r2SCAN+rVV10 run on tetragonal PbTiO3(001) thin film (space group P4mm) with vanadium (001) top and bottom electrodes shorted together, 16 cation planes thick, ending in TiO2 below and PbO above, bcc V strained to fit the film, abrupt single-domain model, at the top electrode (remark: this method missed its lab check; the electrode is strained by up to 7.9%; carriers spilled into the film in r2SCAN+rVV10, so barriers and fields reflect a pinned band edge, not the interface; sensitive to the k-mesh; includes any change in the interface's bonding) finished: change in the interfacial barrier EC − EF on ferroelectric switching (P away from minus toward the electrode) = -0.06 eV, n-type Schottky barrier shift for P away from the electrode relative to P toward it, rescaled to a thick ferroelectric layer = -0.06 eV, effective interfacial screening length = -0.003 Å
scalar-relativistic Hartree-Fock run on an isolated pair of neutral Ru and Pb atoms, lowest electronic state found, spin-unrestricted (remark: unlike r2SCAN's) finished: number of excess majority-spin electrons at a distance of 1.8 Å = 0.00, number of excess majority-spin electrons at a distance of 2 Å = 0.00, number of excess majority-spin electrons at a distance of 2.2 Å = 0.00
r2SCAN+rVV10//rev-vdW-DF2 run on the reaction Mo((CH3)3CNH)((CH3)3CN)(NH2)* + H* → Mo((CH3)3CN)(NH2)* + (CH3)3CNH2* on Mo/N-terminated β-Mo2N(001) (remark: the same calculation in rev-vdW-DF2 missed its lab check; the program warned about an electronic state; the saddle is only one stage's, and another may be higher; DFT didn't follow the whole path) finished: activation energy relative to the separately adsorbed reactants = 2.10 eV
DD-RSH-CAM run on m-hafnium dioxide, Mo interstitial (Mo_{i}) (remark: a lower state may be missing; less sure for a partly filled d or f shell; this method missed its lab check) finished: ε(2+/1+) − Ev = 4.25 eV, Ec − ε(2+/1+) = 2.53 eV, ε(1+/0) − Ev = 5.22 eV, Ec − ε(1+/0) = 1.56 eV
r2SCAN+SOC + a Boltzmann size-effect model run on orthorhombic Mo2CoB2 in Immm, single-crystalline, specularity parameter p = 0, average over crystal orientations (remark: not checked against measurements; its bulk resistivity comes from a calculation that missed its lab check) finished: square-wire resistivity at 295 K and 5 nm linewidth = 43.3 uOhm cm, square-wire resistivity at 295 K and 10 nm linewidth = 32.0 uOhm cm, square-wire resistivity at 295 K and 20 nm linewidth = 26.5 uOhm cm, square-wire resistivity at 295 K and 50 nm linewidth = 23.5 uOhm cm
r²SCAN run on alpha-quartz silicon dioxide, F–As complex (F_{O}–As_{Si}), ground-state structure at each charge state q (remark: not checked against measurements) finished: P_min (q = 0), lowest principal value of the elastic dipole tensor Pij (P > 0 for expansion) = 2.7 eV, median of the three elastic dipole tensor eigenvalues for the defect with charge 0 (positive when the crystal tends to expand) = 6.7 eV, maximum eigenvalue of the elastic dipole tensor Pij for q = 0 (positive = expansive) = 9.1 eV
r²SCAN run on charge-compensated Ta-doped monoclinic ZrO2 (P21/c) with Ta on 12.5% of the metal sites and metal vacancies on 3.12% of the metal sites, unstressed, disorder represented by a single Zr27Ta4O64 quasirandom cell (remark: not checked against measurements) finished: orientationally averaged ε∞ = 4.89
r2SCAN-D4//ωB97X-D3(BJ) run on gas-phase dissociative ionization e⁻ + La(OMe)2 → La(OMe)⁺ + OCH3 + 2 e⁻ (remark: not checked against measurements) finished: thermochemical threshold at 0 K = 9.74 eV
binary-encounter-Bethe (BEB) theory on Hartree-Fock orbitals with an ωB97M-V threshold run on gaseous PdCl, name: palladium monochloride (remark: not checked against measurements; Hartree-Fock's electronic state may differ from DFT's) finished: total electron-impact ionization cross section at the peak = 9.13 Å², electron energy E_max at peak ionization cross section = 72 eV
r2SCAN+rVV10 run on clean Si(100)-p(2×2) with buckled dimers, etch step CH3Cl(g) → CH3 (on 1 Si) + Cl (on 1 Si) (CH3Cl breaking its C-Cl bond), cell area 1.18 nm² (remark: not checked against measurements) finished: intrinsic barrier from the adsorbed state = 0.15 eV, saddle-point energy relative to the separated reactants = -0.53 eV, activation energy of the reverse reaction = 2.78 eV
CCSD(T)//ωB97X-D3(BJ) run on the gas-phase ion-pair formation e⁻ + As(OMe)2 → As(OMe)⁻ + OCH3⁺ (rearranged) + e⁻ (remark: not checked against measurements) finished: thermochemical threshold at 0 K = 9.33 eV
CCSD(T)//ωB97X-D3(BJ) run on gaseous RuMe2, name: dimethylruthenium (remark: not checked against measurements) finished: vertical ionisation energy (VIE) = 7.43 eV, adiabatic IE = 7.31 eV